Calculated properties

Q: What does GW (G₀W₀@r2SCAN) give for C4H12I4N2 (P-1)?
A: The computed energy gap is 3.87 eV.

When unstrained SnO (P4/nmm) is measured, the band gap is 0.7 eV.
Task: estimate the rVV10 result for alpha-SnO (P4/nmm, tetragonal) (+1.2% uniaxial strain along [110]).
Answer: computed energy gap 0.43 eV

Q: What does SCAN give for NbMo7 (P4/mmm, tetragonal)?
A: The computed energy gap is 0.00 eV.

Q: What does SOGGA give for Fe5PtPd3Ni (P4mm, tetragonal) (-1.5% biaxial strain in the (100) plane)?
A: The computed energy gap is 0.00 eV.

Task: estimate the HSE06 result for Ba2Sr2SiGeS8 (Pm, monoclinic).
Answer: computed energy gap 3.76 eV

Q: What does HSE12s give for Ti3N2O (C2/m, monoclinic)?
A: The computed energy gap is 0.00 eV.

Task: estimate the HSE12s result for Cs3TaSe3Te (Cmc2_1, orthorhombic) (on the lattice of Rb3TaSe3Te).
Answer: computed energy gap 2.79 eV

Task: estimate the GLLB-SC result for Pb2AlNbO6 (Fm-3m, cubic) (+2.4% uniaxial strain along [110]).
Answer: computed energy gap 4.21 eV

Task: estimate the MN15 result for InAl4As4Sb (I-4m2, tetragonal) (+2.4% biaxial strain in the (001) plane).
Answer: computed energy gap 2.65 eV

Q: What does HLE16 give for Mg3WN4 (C2/m, monoclinic)?
A: The computed energy gap is 2.01 eV.

Q: What does rVV10 give for C2H6Zn (P2_1/c, monoclinic)?
A: The computed energy gap is 4.00 eV.

Q: What does HSE06 give for Y5Mo2O12 (C2/m, monoclinic) (-1.5% uniaxial strain along [100])?
A: The computed energy gap is 1.27 eV.

Task: estimate the r²SCAN result for MgBeZn4S6 (Cm, monoclinic) (-1% uniaxial strain along [100]).
Answer: computed energy gap 3.29 eV

In experiments on SnSe (Pnma), the band gap is 0.88 eV (B29).
Q: What does r2SCAN+rVV10 give for orthorhombic SnSe (Pnma, orthorhombic)?
A: The computed energy gap is 0.89 eV.

Q: What does HSE06 give for HfGe3O8 (P2, monoclinic)?
A: The computed energy gap is 4.70 eV.

Q: What does PBEsol give for Zr5Al2B3 (R-3m, rhombohedral) (on the lattice of Zr5Al2C3)?
A: The computed energy gap is 0.00 eV.